## one K atom on a free-standing octahedral (1T) ZrS<sub>2</sub> monolayer missing one S atom from its upper face, where it lands from above
r2SCAN+rVV10 results
remark: the spin state depends on the k-mesh
Hirshfeld moment of K: 0.01 μB
net spin moment: 1 μB

## one K atom on free-standing pristine monolayer 1T-HfSe2, at the transition state for passing through
r2SCAN+rVV10 results
remark: the spin state depends on the k-mesh
Hirshfeld moment of K: 0.00 μB
net spin moment: 1 μB

## one potassium atom on an unsupported, defect-free monolayer of GaSe, where it lands
r2SCAN+rVV10 results
remark: the spin state depends on the k-mesh
Hirshfeld moment of K: 0.03 μB
net spin moment: 1 μB

## K adatom on free-standing DV-graphene with 4 rim C atoms exchanged for N, where it lands
r2SCAN+rVV10 results
remark: the spin state depends on the k-mesh
Hirshfeld moment of K: 0.01 μB
net spin moment: 0.99 μB